Calculated properties

At the DFT-r2SCAN level, Mn<sub>9</sub>Bi<sub>8</sub> (P-6m2, #187) shows a ΔH<sub>f</sub> of 0.0 eV/atom.
At the HSEsol level, PbIn<sub>16</sub>Se<sub>7</sub>S<sub>16</sub> (C2, #5) shows a mass density of 4.31 g/cm3 and an energy relative to competing phases of 80 meV per atom.
At the DFT-HSE06 level, K<sub>15</sub>Ga<sub>7</sub>Al<sub>8</sub>O<sub>27</sub>(NH)(OH)F<sub>3</sub> (P1, #1) shows an average volume per atom of 15 Å3/atom.
According to DFT-r2SCAN, YRh<sub>3</sub>Sn<sub>2</sub> (P6/mmm, #191) has a net spin moment of 0.0 μ_B/atom.
According to DFT-r2SCAN, Mg<sub>2</sub>Ni<sub>21</sub>B<sub>6</sub> (Fm-3m, #225) has a G-modulus of 96 GPa and an elastic modulus of 251 GPa.
At the DFT-r2SCAN level, NaLiBe<sub>3</sub>O<sub>4</sub> (I4/m, #87) shows a B<sub>0</sub> of 142 GPa.
According to DFT-r2SCAN, HfSn<sub>3</sub>O<sub>8</sub> (Pmmm, #47) has a B<sub>0</sub> of 212 GPa.
At the DFT-r2SCAN level, V<sub>2</sub>O<sub>3</sub>(SO<sub>4</sub>)<sub>2</sub> (P2<sub>1</sub>/c, #14) (remark: with most of the surface rearranged) shows a degree of elongation of the equilibrium particle shape of 1.14, a flatness of the Wulff construction of 1.07, a fraction of the Wulff shape covered by the predominant {hkl} family of 27 %, a weighted surface energy of the Wulff shape of 0.33 J/m^2, an energy of formation for a particle 5 nanometres in size of -1.823 eV/atom and a degree of sphericity of the equilibrium crystal habit of 0.92.
According to r2SCAN+rVV10, K<sub>3</sub>CaY<sub>3</sub>Sc<sub>6</sub>Ni<sub>6</sub>Bi<sub>8</sub>Se<sub>3</sub> (P3m1, #156) has a mass density of 6.23 g/cm3, an energy relative to competing phases of 54 meV per atom, a crystal binding energy relative to isolated atoms of 4.36 eV/atom and a density of states at the Fermi level of 0.13 per eV per atom.
According to HSE06+D3, CdIn<sub>4</sub>P<sub>4</sub>S (R3m, #160) has a ΔH<sub>f</sub> of -0.4 eV/atom.
According to r2SCAN+rVV10, ScZr<sub>5</sub>ZnSb (C2, #5) has a B<sub>0</sub> of 94 GPa.
At the DFT-HSE06 level, BaLa<sub>2</sub>O<sub>4</sub> (P2<sub>1</sub>/m, #11) shows a calculated VBM–CBM gap of 4.7 eV.